Calculated properties

compound  case  method  remark  result
SiF on Mo(111)  A = 1.2 nm²  optB88-vdW//rev-vdW-DF2  -  average formation energy ΔE_form per adsorbed species at 12.5 adsorbates/nm², with gaseous HF, SiH4 and H2 as references -2.28 eV
monoclinic (P21/c) ZrO2 with Al on 3.12% and Ga on 3.12% of cation sites and compensating vacancies on 1.56% of O sites  stress-free, Zr30AlGaO63 SQS supercell, one configuration  GGA-PBEsol  not checked against measurements  direction-averaged optical permittivity 5.19